Calculated properties

Q: What does r2SCAN give for Heusler Ni2TiGa (space group Fm-3m)?
A: The resistivity at 300 K is 65.0 μΩ cm.